[r²SCAN] Zn2HgS3 in Pmm2, no. 25, neutral Vac(Zn) defect (site 1 of 3), pure-element reservoirs, 48-atom supercell: defect formation energy = 4.0 eV